compound & space group & system & theory & remark & net magnetic moment of the simulation cell (spin only) [Bohr magnetons] & highest spin moment of any atom [Bohr magnetons] \\
\hline
NbSe$_2$IBr & P$\bar{1}$ & sulfur substituting for iodine, site fraction 1/6 & r2SCAN+D3(BJ)-ATM & - & 1 & 0.498 \\
CaSb$_2$O$_4$ & C2/m & neutral lithium interstitial, 28-atom host supercell & r2SCAN meta-GGA & - & 1 & 0.069 \\
Ba$_4$N$_2$HBr & R$\bar{3}$m & neutral missing hydrogen atom, 32-atom host supercell & DFT (PBEsol) & - & 1 & 0.036 \\
HfZr3S6Se2 & Cm & Bi substituting for Se (site 1 of 2), 12.5% Bi & r2SCAN+rVV10 & doubtful: the moment doesn't fit the electron count, so bands are partly filled on this k-mesh & 0.667 & 0.227 \\